Calculations on the gas-phase reaction PH2(nPr) → PH3 + propene with CCSD(T)//PBE0-D3(BJ) (remark: not checked against measurements) yield a reaction enthalpy ΔH_r at T = 298 K of 86.9 kJ/mol.
With r²SCAN+rVV10//PBE0-D3(BJ), we obtain for the gas-phase reaction Al(hfac)Cl2 → Al(CF3)Cl2 + CF3C(O)CHCO (hfac: hexafluoroacetylacetonate) (remark: not checked against measurements) a reaction enthalpy Δ_rH at T = 298 K of 363.1 kJ/mol.
With CCSD(T)//ωB97X-D3(BJ), we obtain for the gas-phase reaction HCl + SiF(OSiH3)3 → HF + SiCl(OSiH3)3 (second reactant: a molecular model of a fluoride; surface modeled: silica) (remark: not checked against measurements) an enthalpy change of the reaction at 298 K of 54.6 kJ/mol.
Calculations on the gas-phase reaction HfCl3(OEt) → HfCl3(OH) + C2H4 with r²SCAN-D4//PBE0-D3(BJ) (remark: not checked against measurements) yield a reaction enthalpy ΔH_r at T = 298 K of 77.6 kJ/mol.
With PW6B95-D3(BJ)//ωB97X-D3(BJ), we obtain for the gas-phase ligand exchange Rh(CH2CHCHCH2)Cp + Al(CH3)3 → Rh(CH2CHCHCH2)(CH3) + Al(CH3)2Cp (remark: not checked against measurements) an enthalpy change of the reaction at 298 K of 177.8 kJ/mol.
Calculations on the gas-phase silylation reaction AlH(CH₃)₂ + Si₂Cl₆ → AlH(SiCl₃)(CH₃) + SiCl₃CH₃ with ωB97M-V//ωB97X-D3(BJ) (remark: not checked against measurements) yield an enthalpy change of the reaction at 298 K of -30.8 kJ/mol, a molar Gibbs energy change on reaction at 100 °C and a pressure of 1 bar of -36.9 kJ/mol, a molar Gibbs energy change on reaction at 200 °C and a pressure of 1 bar of -39.2 kJ/mol, a molar Gibbs energy change on reaction at 300 °C and a pressure of 1 bar of -41.6 kJ/mol and a molar Gibbs energy change on reaction at 400 °C and a pressure of 1 bar of -44.1 kJ/mol.
With PBE0-D3(BJ)//ωB97X-D3(BJ), we obtain for the gas-phase reaction RuO4 + Si(OH)3(Si(OH)3) → RuO2(OSi(OH)3)2 (second reactant: a molecular model of an oxygen vacancy, which is an Si-Si bond; surface modeled: silica) (remark: not checked against measurements) an enthalpy change of the reaction at 298 K of -470.3 kJ/mol.
With r²SCAN-D4//ωB97X-D3(BJ), we obtain for the bimolecular gas-phase exchange SiH(CH₃)₃ + AlH₃ → SiH₂(CH₃)₂ + AlH₂(CH₃) (remark: not checked against measurements) an enthalpy change of the reaction at 298 K of -1.2 kJ/mol.
Calculations on the gas-phase reaction CH3CH2C(O)CHCHCCH → CHCCHCHCO + C2H5 with optB88-vdW//PBE0-D3(BJ) yield a reaction enthalpy Δ_rH at T = 298 K of 290.4 kJ/mol.
With PW6B95-D3(BJ)//ωB97X-D3(BJ), we obtain for the bimolecular gas-phase exchange NbF₅ + Al(CH₃)₃ → Nb(CH₃)F₄ + Al(CH₃)₂F (remark: not checked against measurements) an enthalpy change of the reaction at 298 K of -45.7 kJ/mol.
With PBE0-D3(BJ), we obtain for the gas-phase reaction PEt3 + H2O → PEt2(OH) + C2H6 (remark: not checked against measurements) a reaction enthalpy ΔH_r at T = 298 K of -33.4 kJ/mol and an entropy change of the reaction at 298 K and 1 bar of 8 J/(mol K).
With ωB97M-V//ωB97X-D3(BJ), we obtain for the gas-phase oxidative addition RhCl(PF3)2 + SiH4 → RhH(SiH3)Cl(PF3)2 (remark: this method missed its lab check on transition metals' reaction enthalpies) an enthalpy change of the reaction at 298 K of -85.4 kJ/mol, a molar Gibbs energy change on reaction at 100 °C and a pressure of 1 bar of -35.8 kJ/mol, a molar Gibbs energy change on reaction at 200 °C and a pressure of 1 bar of -22.0 kJ/mol, a molar Gibbs energy change on reaction at 300 °C and a pressure of 1 bar of -8.3 kJ/mol and a molar Gibbs energy change on reaction at 400 °C and a pressure of 1 bar of 5.3 kJ/mol.
With PBE0-D3(BJ), we obtain for the gas-phase reaction In(NEt2) → InH + EtN=CHMe (remark: not checked against measurements) a reaction enthalpy ΔH_r at T = 298 K of 137.8 kJ/mol and an entropy change of the reaction at 298 K and 1 bar of 162 J/(mol K).
Calculations on the gas-phase reaction InH2(NEtMe) → InH + HNEtMe with ωB97M(2)//PBE0-D3(BJ) (remark: not checked against measurements) yield a reaction enthalpy ΔH_r at T = 298 K of 24.9 kJ/mol.
Calculations on the gas-phase reaction RuCp2 → RuCp + Cp with optB88-vdW//PBE0-D3(BJ) (remark: not checked against measurements) yield a reaction enthalpy Δ_rH at T = 298 K of 561.3 kJ/mol.
With ωB97M-V//ωB97X-D3(BJ), we obtain for the gas-phase oxidative addition Pt(acac)2 + Si2H6 → Pt(SiH3)2(acac)2 (acac: acetylacetonate) (remark: this method missed its lab check on transition metals' reaction enthalpies) an enthalpy change of the reaction at 298 K of -89.8 kJ/mol, a molar Gibbs energy change on reaction at 100 °C and a pressure of 1 bar of -32.9 kJ/mol, a molar Gibbs energy change on reaction at 200 °C and a pressure of 1 bar of -16.9 kJ/mol, a molar Gibbs energy change on reaction at 300 °C and a pressure of 1 bar of -0.9 kJ/mol and a molar Gibbs energy change on reaction at 400 °C and a pressure of 1 bar of 15.0 kJ/mol.
Calculations on the bimolecular gas-phase exchange Rh(CH₂CHCH₂)₃ + AlI₃ → Rh(CH₂CHCH₂)₂I + Al(CH₂CHCH₂)I₂ with PW6B95-D3(BJ)//ωB97X-D3(BJ) (remark: not checked against measurements) yield an enthalpy change of the reaction at 298 K of 36.5 kJ/mol.
With r²SCAN-D4//PBE0-D3(BJ), we obtain for the gas-phase reaction W(C6H6)2 → W(cyclo[CCHCHCHCHCH])(C6H6) + H (remark: not checked against measurements) a reaction enthalpy Δ_rH at T = 298 K of 387.4 kJ/mol.
With ωB97M-V//ωB97X-D3(BJ), we obtain for the gas-phase reaction CoCp(CO)2 + C6H5OH → Co(OC6H5)(CO)2 + CpH (second reactant: a molecular model of a phenolic hydroxyl; surface modeled: an oxidised carbon mask, or a resist) (remark: not checked against measurements; a ground state's spin is unsure) an enthalpy change of the reaction at 298 K of 110.2 kJ/mol, a molar Gibbs energy change on reaction at 100 °C and a pressure of 1 bar of 94.6 kJ/mol, a molar Gibbs energy change on reaction at 200 °C and a pressure of 1 bar of 91.5 kJ/mol, a molar Gibbs energy change on reaction at 300 °C and a pressure of 1 bar of 88.5 kJ/mol and a molar Gibbs energy change on reaction at 400 °C and a pressure of 1 bar of 85.7 kJ/mol.
With ωB97M(2)//PBE0-D3(BJ), we obtain for the gas-phase reaction CoHF → Co + HF (remark: not checked against measurements) a reaction enthalpy ΔH_r at T = 298 K of 150.4 kJ/mol.
With ωB97M-V//ωB97X-D3(BJ), we obtain for the vapor-phase exchange reaction of SnCl₄ with SiH₃N(CH₃)₂ yielding Sn(N(CH₃)₂)Cl₃ and SiH₃Cl (remark: not checked against measurements) an enthalpy change of the reaction at 298 K of 21.7 kJ/mol, a molar Gibbs energy change on reaction at 100 °C and a pressure of 1 bar of 21.1 kJ/mol, a molar Gibbs energy change on reaction at 200 °C and a pressure of 1 bar of 21.4 kJ/mol, a molar Gibbs energy change on reaction at 300 °C and a pressure of 1 bar of 21.7 kJ/mol and a molar Gibbs energy change on reaction at 400 °C and a pressure of 1 bar of 22.2 kJ/mol.
With ωB97M-V//PBE0-D3(BJ), we obtain for the gas-phase reaction Co(iPr-amd)2 → CoH(iPr-amd) + CH3CH(CH3)NC(CH3)NC(CH3)CH3 (iPr-amd: N,N'-diisopropylacetamidinate) (remark: not checked against measurements) a reaction enthalpy Δ_rH at T = 298 K of 241.0 kJ/mol.
With r²SCAN-D4//PBE0-D3(BJ), we obtain for the gas-phase reaction Lu(OMe)3 → LuH(OMe)2 + HCHO (remark: not checked against measurements) a reaction enthalpy ΔH_r at T = 298 K of 262.5 kJ/mol.
Calculations on the reaction of RhCl₃ with N₂H₄ to form Rh(NH₂NH)Cl₂ and HCl in the gas phase with PW6B95-D3(BJ)//ωB97X-D3(BJ) (remark: the same calculation in ωB97M-V missed its lab check on transition metals' reaction enthalpies; a ground state's spin is unsure) yield an enthalpy change of the reaction at 298 K of -98.2 kJ/mol.
Calculations on the gas-phase reaction Al(hfac)(CH3)2 → Al(CH3)2 + hfac (hfac: hexafluoroacetylacetonate) with PBE0-D3(BJ) (remark: not checked against measurements) yield a reaction enthalpy Δ_rH at T = 298 K of 567.0 kJ/mol and a Δ_rS(298 K, 1 bar) of 215 J/(mol K).
With ωB97M-V//PBE0-D3(BJ), we obtain for the gas-phase reaction SbH2(NHMe) → SbH3 + HN=CH2 (remark: not checked against measurements) a reaction enthalpy ΔH_r at T = 298 K of 85.4 kJ/mol, a G(products) − G(reactants) at 298 K and 1 bar of 43 kJ/mol, a G(products) − G(reactants) at 500 K and 1 bar of 14 kJ/mol and a G(products) − G(reactants) at 700 K and 1 bar of -14 kJ/mol.
With ωB97M(2)//PBE0-D3(BJ), we obtain for the gas-phase reaction BiH2(NEt2) → BiH3 + EtN=CHMe (remark: not checked against measurements) a reaction enthalpy ΔH_r at T = 298 K of 44.6 kJ/mol.
With r²SCAN-D4//PBE0-D3(BJ), we obtain for the gas-phase reaction ZnH(OiPr) → ZnH(OH) + propene (remark: not checked against measurements) a reaction enthalpy ΔH_r at T = 298 K of 60.7 kJ/mol.
With ωB97M(2)//PBE0-D3(BJ), we obtain for the gas-phase reaction MoEt6 + H2O → MoEt5(OH) + C2H6 (remark: not checked against measurements) a reaction enthalpy ΔH_r at T = 298 K of -138.0 kJ/mol.
With r²SCAN-D4//ωB97X-D3(BJ), we obtain for the gas-phase ligand exchange SiCl4 + Al(N(CH3)2)3 → SiCl3N(CH3)2 + Al(N(CH3)2)2Cl (remark: not checked against measurements) an enthalpy change of the reaction at 298 K of -70.5 kJ/mol.
With r²SCAN-D4//ωB97X-D3(BJ), we obtain for the gas-phase reaction Ru(chd)(CO)2 + SiH3NHSiH3 → RuH(N(SiH3)2)(chd)(CO)2 (second reactant: a molecular model of an imide bridge; surface modeled: silicon nitride; chd: 1,3-cyclohexadiene) (remark: not checked against measurements; the new group bends back onto the metal, which a surface may not allow; a species has a lower, rearranged form) an enthalpy change of the reaction at 298 K of -20.3 kJ/mol.
With PBE0-D3(BJ), we obtain for the gas-phase reaction SiMe(OMe)3 + NH3 → Si(NH2)(OMe)3 + CH4 a reaction enthalpy ΔH_r at T = 298 K of -61.2 kJ/mol and an entropy change of the reaction at 298 K and 1 bar of -10 J/(mol K).